compound  symmetry  functional  result
monoclinic ZrMo₃N₄ (zirconium molybdenum nitride)  P2/m  BLYP  atomic volume 11 Å³ per atom
In3AlP2Sb2  Amm2  DFT (PBE)  lowest zone-center optical phonon frequency (negative if imaginary) 35.03 cm-1